When C replacing O complexed with C replacing O in α-aluminium oxide (charge 0, spin 1, about C1 symmetry, nucleus: Al with 5 O at 1.87 to 2.02 Å and 1 C at 1.97 Å, 2.78 Å from the atom with the most spin) is calculated with r²SCAN on HSE06 geometries, the quadrupole coupling eQVzz/h of ²⁷Al is -7.84 MHz and the net spin on the atom (in its Voronoi cell) is 0.065 electrons. We ran transition-state theory on r²SCAN+rVV10 on one NH3 molecule in amorphous-phase GeO₂ (at one cell's bottleneck, in a ring of 9 Ge and 9 O atoms, centred 2.01 Å from the nearest atom of the undisturbed glass, closest contact H to O 2.07 Å) (remark: not checked against measurements; a learned potential made the glass; may hold only below about 10^-8 Pa; a lower path may be missing; uncertain by an order of magnitude or more; a real film may be far more permeable) and found that its log10 of the permeability in mol/(m s Pa) (that cell's, dilute gas, 25 °C) is -18.8. When Nb replacing Y in YAG (yttrium aluminium garnet) in Ia-3d, cubic is calculated with DFT-HSE06, the zero phonon line (electron capture at charge +2) is 3.62 eV, the relaxation energy (electron capture at charge +2) is 1.05 eV, the mean phonon energy (electron capture at charge +2) is 82 meV, the lower bound on the Huang Rhys factor (electron capture at charge +2) is 12.8, the classical barrier to nonradiative capture (electron capture at charge +2) is 1.58 eV and the emission peak if radiative (electron capture at charge +2) is 2.57 eV. When a C atom (in C3H7O; bonded to 3 H and C; one of 2 alike) of reacted iPrOH (split into C3H7O (on Hf) and H (on O)) on bare monoclinic HfO2(001) (coverage 0.95 per nm²) is calculated with r²SCAN ΔSCF on r²SCAN+rVV10 geometries (remark: not checked against measurements; the surface is metastable, as it has a lower form; other products may be lower), the core-level C 1s binding-energy shift (relative to C bonded to 3 H and C in gaseous iPrOH, a mean over 2 such atoms) is -0.62 eV, the initial-state part of the C 1s shift (relative to C bonded to 3 H and C in gaseous iPrOH, a mean over 2 such atoms) is 0.54 eV and the final-state (screening) part of the C 1s shift (relative to C bonded to 3 H and C in gaseous iPrOH, a mean over 2 such atoms) is -1.16 eV. We ran DFT-HSE06 on Ga substituting for Sn next to a S vacancy in free-standing monolayer 1T-SnS₂ and found that its most stable charge with Fermi level in mid gap is 1 e, its highest stable charge is 1 e and its lowest stable charge is -1 e. We ran DFT-HSE06 on a vacant O site near the interface of Al-doped HfO₂/SiO₂ on Si(001) (0.2 Å into the amorphous HfO2 from interface 3, the second interface of SiO2 with HfO2, total charge +1, reaction: H in the O vacancy → the vacancy + H on a nearby anion) (remark: one path at one site in one model; an end point may not be fully relaxed; more than one step, with one saddle converged; the path dips below its end; the products have a lower arrangement; not checked against measurements) and found that its reverse barrier is 0.46 eV. When the aqueous conversion of [Ce(C3H2O4)2(H2O)4]⁻ (square antiprismatic, doublet, ligand bound by 4 carboxyl O) to [Ce(C3H2O4)2(H2O)3]⁻ (pentagonal bipyramidal, doublet, ligand bound by 4 carboxyl O) (balanced by liquid water; ligand, in any protonation state: malonate) is calculated with ωB97M-V/SMD//B3LYP-D4 with no outer waters (remark: not checked against measurements), the standard Gibbs energy change at 25 °C is 4.6 kJ/mol. When bond scission in SiF₃N(CH₃)₂* yielding SiF₂N(CH₃)₂* + F* on Si-terminated HfSi(210) (axes chosen so that b < c < a) is calculated with harmonic transition-state theory on r²SCAN+rVV10//rev-vdW-DF2 (remark: the same calculation in rev-vdW-DF2 missed its lab check on barriers; the barrier may be too low, as DFT didn't follow the whole path; DFT didn't follow the whole path), the log10 of the forward rate constant in s⁻¹ (200 °C) is 8.7, the log10 of the forward rate constant in s⁻¹ (300 °C) is 9.3, the log10 of the forward rate constant in s⁻¹ (400 °C) is 9.7, the log10 of the backward rate constant in s⁻¹ (300 °C, per site at unit coverages) is 2.6 and the log10 of the reaction probability per collision from the gas (300 °C) is -0.2.